DFT results

Formula	Space group	Method	Remark	Magnetic moment [μ_B/atom]
cesium nickel iron oxide (Cs2NiFeO4)	P-1	r2SCAN+U	-	0.00
N6 P3 Ti1	Pca2_1	r2SCAN+rVV10	-	0.00
Ge1 O6 Sn2	P321	r2SCAN+rVV10	-	0.00
As5 Cd1 Cu1 Si3	C2	r2SCAN+rVV10	-	0.00
As1 Mg3 P2 Y1	P6_3mc	r²SCAN	-	0.00
PtAuO4	P21/c	r²SCAN	-	0.00
cesium europium yttrium fluoride (CsEuYF7)	Cm	r2SCAN+rVV10	the magnetic order is undecided	0.60
vanadium ruthenium arsenide (VRuAs)	Pnma	r²SCAN	-	0.00
Ge3 O5	P2_1/c	r2SCAN+rVV10	-	0.00
Ga2 S5 Si1	P4_2/m	r2SCAN+rVV10	-	0.00
yttrium platinum silicide (Y2Pt3Si)	P2_1/c	r²SCAN	-	0.00
SrSn2Sb2As4	P3m1	r²SCAN	-	0.00
copper tungsten oxide (Cu2WO6)	P6_3/mcm	r²SCAN	the magnetic order is undecided	0.00
beryllium bismuth phosphide (Be3Bi2P4)	P1	r2SCAN+rVV10	-	0.00
CuAuGeSe3	I222	r2SCAN+rVV10	-	0.00
barium indium niobium nitride (BaInNb2N5)	Pnma	r²SCAN	-	0.00
Ge2 O5 Sn1	P-1	r2SCAN+rVV10	-	0.00
aluminum molybdenum nitride (Al2Mo3N6)	P6_3/mcm	r²SCAN	-	0.00
zirconium vanadium oxide (Zr3VO)	Pm-3m	r²SCAN	-	0.00
SrCa3Cr4O8	P4/mmm	r2SCAN+U	-	0.00
Zn4O2NF	Cmcm	r²SCAN	-	0.00
TiAu6 intermetallic	P6_3/m	r²SCAN	-	0.00
cesium sodium manganese fluoride (Cs3Na2Mn2F9)	I4/mmm	r2SCAN+U	-	0.00
barium copper telluride (Ba2CuTe3)	P-4m2	r²SCAN	the magnetic order is undecided	0.00
vanadium manganese boride (V3MnB8)	P6/mmm	r²SCAN	-	0.00
Ti5VCrBi intermetallic	R3m	GGA-PBEsol	-	0.12
PtIn2Te5	P-3m1	r2SCAN+rVV10	-	0.00
gold vanadium chloride (AuVCl6)	Cmcm	r2SCAN+U+rVV10	-	0.00
Ge1 O3 Ti1	R-3	r²SCAN	-	0.00
strontium titanium hydride (SrTi2H6)	P-1	r²SCAN	the magnetic order is undecided	0.01
BaLa5Ga3 intermetallic	P1	r²SCAN	the magnetic order is undecided	0.14
beryllium palladium bromide (Be2PdBr6)	P2_1/c	optB86b-vdW	-	0.00